Computed values

According to LAK + Boltzmann transport with a constant mean free path, Nb3Te (Pm-3n) (r2SCAN-relaxed structure) (remark: the same calculation in r2SCAN missed its lab check) has a 295 K ordinary Hall coeff. (low field, − for electrons, + for holes) of -3.13 ×10⁻¹⁰ m³/C.